First-principles data

crystal; space group; system; method; remark; defect formation energy [eV]
Y2Au2Si3; P21/m; neutral Au-on-Si antisite (3-fold site), 28-atom cell, from the pure elements; vdW-DF2; doubtful: it includes the strain energy of another functional's geometry; -0.3
N4YZr3; Cmmm; Vac_N^{×} defect (next to 2 Y and 4 Zr), 32-site supercell, all Δμ = 0 relative to the elemental phases; r2SCAN; -; 4.1
Ni8Zn3Zr; P3m1; Vac_Ni^{×} defect (site 1 of 4), 36-site supercell, all Δμ = 0 relative to the elemental phases; HSE06; doubtful: it includes the strain energy of another functional's geometry; 1.1
Al2Ca3Pt7; C2/m; Al_Ca^{×} defect (20-fold site), 36-site supercell, all Δμ = 0 relative to the elemental phases; PBEsol; -; 2.2
AlNiPPd4; P4/mmm; Vac_Ni^{×} defect, 28-site supercell, all Δμ = 0 relative to the elemental phases; PET-OMat-S (machine-learned potential); -; 0.5
ordered SnS1.2Se0.8; P3m1; Vac_S^{×} defect (site 5 of 6), 45-site supercell, all Δμ = 0 relative to the elemental phases; MACE-MPA-0+D3(BJ) (machine-learned potential); -; 1.7
Ag2Al; P-62m; Vac_Al^{×} defect (site 2 of 2), 27-atom cell, Al-rich growth conditions; PBEsol; doubtful; 0.5
CsF6KSe; P312; Se_i^{×} defect, 27-site supercell, all Δμ = 0 relative to the elemental phases; AM05; -; 2.9